Simulation summary

| compound | system | theory | remark | infrared intensity (per cell, field normal to the surface) [km/mol] |
|---|---|---|---|---|
| amorphous SiO2 surface with 4.1 OH groups per nm² | band of the torsion of OH bonded to Si (the lower in wavenumber of 2 such; one mode per cell) at the reacting site after the step O-H* + HfCl4 → O-HfCl3* + HCl, A_cell = 1.5 nm² | rev-vdW-DF2 | not checked against measurements; one small patch, and a learned potential made the glass; the product may have lower forms; less sure, as it couples to atoms that were held | 1.3 |